Within rMS-RPBEl, HfIn6 (Fm-3m) is found to have a V/N of 25.1 A^3/atom.